First-principles data

Q: What does CCSD(T)//PBE0-D3(BJ) give for the gas-phase reaction AlCl2(acac) → AlCl(acac) + Cl (acac: acetylacetonato) (remark: not checked against measurements)?
A: The bond dissociation enthalpy, ΔH_298 is 522.0 kJ/mol.